When the vanadium–bromine neutral-atom pair in isolation (classical trajectories on the repulsive branch of the lowest potential curve found, at the stated c.m. energy) is calculated with scalar-relativistic r2SCAN (remark: not checked against measurements), the momentum transfer cross-section σ_mt at a collision energy of 100 eV is 3.96 Å², the momentum transfer cross-section σ_mt at a collision energy of 300 eV is 2.41 Å², the momentum transfer cross-section σ_mt at a collision energy of 1000 eV is 1.22 Å² and the momentum transfer cross-section σ_mt at a collision energy of 3000 eV is 0.603 Å². When the calcium–indium neutral-atom pair in isolation (classical trajectories on the repulsive branch of the lowest potential curve found, at the stated c.m. energy) is calculated with scalar-relativistic r2SCAN (remark: not checked against measurements), the momentum transfer cross-section σ_mt at a collision energy of 100 eV is 4.55 Å², the momentum transfer cross-section σ_mt at a collision energy of 300 eV is 2.67 Å², the momentum transfer cross-section σ_mt at a collision energy of 1000 eV is 1.40 Å² and the momentum transfer cross-section σ_mt at a collision energy of 3000 eV is 0.700 Å². When the beryllium–arsenic neutral-atom pair in isolation (classical trajectories on the repulsive branch of the lowest potential curve found, at the stated c.m. energy) is calculated with scalar-relativistic CCSD(T) (remark: not checked against measurements), the momentum transfer cross-section σ_mt at a collision energy of 100 eV is 1.98 Å², the momentum transfer cross-section σ_mt at a collision energy of 300 eV is 1.03 Å², the momentum transfer cross-section σ_mt at a collision energy of 1000 eV is 0.440 Å² and the momentum transfer cross-section σ_mt at a collision energy of 3000 eV is 0.169 Å². When the ruthenium–rhodium neutral-atom pair in isolation (classical trajectories on the repulsive branch of the lowest potential curve found, at the stated c.m. energy) is calculated with scalar-relativistic MP2 (remark: not checked against measurements; less sure, as one determinant describes the pair poorly; far from CCSD(T), as second order isn't enough), the momentum transfer cross-section σ_mt at a collision energy of 100 eV is 4.44 Å², the momentum transfer cross-section σ_mt at a collision energy of 300 eV is 3.02 Å², the momentum transfer cross-section σ_mt at a collision energy of 1000 eV is 1.80 Å² and the momentum transfer cross-section σ_mt at a collision energy of 3000 eV is 0.982 Å².